{"formula": "cubic CoCuBe4", "sg": "F-43m", "xc": "r²SCAN", "bulk modulus [GPa]": 148}
{"formula": "Pb2Hg3CrO8", "sg": "P21/c", "xc": "r2SCAN+rVV10", "bulk modulus [GPa]": 51}
{"formula": "W2Pt6In2P", "sg": "P4/mmm", "case": "no spin", "xc": "r²SCAN", "bulk modulus [GPa]": 226}
{"formula": "tetragonal Ac4Ni3O9", "sg": "I4mm", "xc": "r²SCAN", "bulk modulus [GPa]": 140}
{"formula": "cubic MgTiRh6B", "sg": "F-43m", "xc": "r²SCAN", "bulk modulus [GPa]": 226}
{"formula": "orthorhombic VRh", "sg": "Cmmm", "xc": "r²SCAN", "bulk modulus [GPa]": 226}
{"formula": "monoclinic PO2", "sg": "Cm", "xc": "r2SCAN+rVV10", "bulk modulus [GPa]": 50}
{"formula": "orthorhombic U3O8 (triuranium octaoxide)", "sg": "Cmmm", "xc": "r2SCAN+U", "bulk modulus [GPa]": 182}
{"formula": "Nb2B5", "sg": "C2/m", "xc": "PBE", "bulk modulus [GPa]": 262}
{"formula": "monoclinic Zn3Be2O5", "sg": "P21", "xc": "PBE", "bulk modulus [GPa]": 156}
{"formula": "tetragonal BaMg2Ge2", "sg": "I4/mmm", "xc": "PBE", "bulk modulus [GPa]": 43}
{"formula": "rhombohedral AuVS2", "sg": "R-3m", "xc": "r²SCAN", "bulk modulus [GPa]": 76}